{"formula": "4H-SiC", "sg": "P63mc", "case": "B on Si's site next to Be on Si's site, 4H polytype, charge 0, spin 1/2, on the hexagonal site of Si and the hexagonal site of Si, about C1 symmetry, nucleus: C with 4 Si at 1.89 to 1.93 Å, 3.06 Å from the atom with the most spin", "xc": "PBEsol on HSE06 geometries", "remark": "the cell is far too small for this state", "A_iso(¹³C) [MHz]": 2.02, "axial component b of the carbon-13 hyperfine tensor (A∥ = a + 2b) [MHz]": 2.63, "Voronoi atomic spin population ρ [electrons]": 0.024}
{"formula": "diamond (C)", "case": "substitutional mercury atom, charge -1, spin 1/2, about C3v symmetry, nucleus: C with 4 C at 1.54 to 1.57 Å, 4.7 Å from the atom with the most spin, mean of 3 alike", "xc": "r²SCAN on HSE06 geometries", "remark": "in a test radical the isotropic part was over 25% off the all-electron value", "A_iso(¹³C) [MHz]": 8.56, "axial component b of the carbon-13 hyperfine tensor (A∥ = a + 2b) [MHz]": 0.65}